First-principles data

According to r2SCAN meta-GGA, the (110) surface of YAu3Ga2 (C2/m) (8.5 Å film) has a mean distance to the closest neighbouring atom of 2.635 Å, a height difference between the highest and lowest nuclei in the film of 7.574 Å and a shortest interatomic contact of 2.486 Å.

At the r2SCAN+D3(BJ) level, a sheet of GaSnTe (R-3m) (2 layers) shows a mean distance to the closest neighbouring atom of 2.650 Å, a geometric thickness (center to center of the outermost atoms) of 20.71 Å and an average spacing between adjacent layers of 12.08 Å.

According to DFT (PBEsol), the (110) face of tetragonal MnCo₄Ga₅ (P4/mmm, No. 123) (film thickness 7.9 Å) has a mean distance to the closest neighbouring atom of 2.430 Å, a height difference between the highest and lowest nuclei in the film of 6.404 Å and a shortest interatomic contact of 2.378 Å.

According to r2SCAN meta-GGA, the (100) face of tetragonal Zr₂AgAl (I4/mmm, No. 139) (film thickness 8.6 Å) has a mean distance to the closest neighbouring atom of 2.917 Å, a height difference between the highest and lowest nuclei in the film of 6.540 Å and a shortest interatomic contact of 2.883 Å.

According to DFT (PBEsol), a film with its surfaces parallel to the (001) planes of Y₅GeTe₄ (≈9 Å thick, Y → Sc substitution at the outermost Y sites) has a mean distance to the closest neighbouring atom of 2.800 Å, a geometric thickness (center to center of the outermost atoms) of 6.218 Å and a nearest-neighbor distance between a substituted site and the rest of the film of 2.597 Å.

At the r2SCAN meta-GGA level, the (112̄0) face of hexagonal LaPtPdIn (P6̄m2, No. 187) (film thickness 6.9 Å) shows a mean distance to the closest neighbouring atom of 2.787 Å, a height difference between the highest and lowest nuclei in the film of 4.917 Å and a shortest interatomic contact of 2.670 Å.

According to HSE06 hybrid DFT, the (100) face of tetragonal AgCd₂GaS₄ (I4̄2m, No. 121) (film thickness 11.5 Å) has a mean distance to the closest neighbouring atom of 2.350 Å, a height difference between the highest and lowest nuclei in the film of 11.84 Å and a shortest interatomic contact of 2.212 Å.

At the r2SCAN meta-GGA level, the (10-10) surface of Hf5MoN6 (P-62m) (4.6 Å film) shows a mean distance to the closest neighbouring atom of 2.079 Å, a height difference between the highest and lowest nuclei in the film of 2.958 Å and a shortest interatomic contact of 2.038 Å.

According to r2SCAN meta-GGA, the (100) face of tetragonal Sc₄Ga₂O (I4/mmm, No. 139) (film thickness 8.4 Å) has a mean distance to the closest neighbouring atom of 2.407 Å, a height difference between the highest and lowest nuclei in the film of 6.514 Å and a shortest interatomic contact of 2.092 Å.

At the r2SCAN meta-GGA level, the (100) face of tetragonal CaMgGa₂Al (I4̄m2, No. 119) (film thickness 10.6 Å) shows a mean distance to the closest neighbouring atom of 2.699 Å, a height difference between the highest and lowest nuclei in the film of 9.038 Å and a shortest interatomic contact of 2.444 Å.

At the r2SCAN meta-GGA level, the (101̄0) face of trigonal Ta₂NbC₃ (P3̄m1, No. 164) (film thickness 5.4 Å) shows a mean distance to the closest neighbouring atom of 2.038 Å, a height difference between the highest and lowest nuclei in the film of 4.306 Å and a shortest interatomic contact of 2.001 Å.

According to r2SCAN meta-GGA, the (0001) face of rhombohedral Mg₂Sc₂Ag₃ (R3̄m, No. 166) (film thickness 7.1 Å) has a mean distance to the closest neighbouring atom of 2.851 Å, a height difference between the highest and lowest nuclei in the film of 5.578 Å and a shortest interatomic contact of 2.789 Å.

According to DFT (PBEsol), the (112̄0) face of rhombohedral CoPt₂Cu₂ (R3m, No. 160) (film thickness 4.0 Å) has a mean distance to the closest neighbouring atom of 2.466 Å, a height difference between the highest and lowest nuclei in the film of 2.658 Å and a shortest interatomic contact of 2.155 Å.

At the HSE06 hybrid DFT level, the (101) face of tetragonal Al₂TeSe₄ (I4/m, No. 87) (film thickness 9.7 Å) shows a mean distance to the closest neighbouring atom of 2.386 Å, a height difference between the highest and lowest nuclei in the film of 8.830 Å and a shortest interatomic contact of 2.315 Å.

At the r2SCAN meta-GGA level, the (110) face of cubic NbCoCuIn (F4̄3m, No. 216) (film thickness 10.8 Å) shows a mean distance to the closest neighbouring atom of 2.553 Å, a height difference between the highest and lowest nuclei in the film of 9.091 Å and a shortest interatomic contact of 2.443 Å.

According to DFT (PBEsol), a film with its surfaces parallel to the (110) planes of MoMn₂Al (≈8 Å thick, Al → Ga substitution at the outermost Al sites) has a mean distance to the closest neighbouring atom of 2.473 Å, a geometric thickness (center to center of the outermost atoms) of 6.780 Å and a nearest-neighbor distance between a substituted site and the rest of the film of 2.562 Å.